Task: estimate the DFT (r2SCAN) result for Ta2Os4IrGeB2 in P4/mbm.
Answer: enthalpy of formation -0.4 eV per atom

Q: What does HSE06+D3 give for PtRuP8F24 in C2?
A: The enthalpy of formation is -2.4 eV per atom.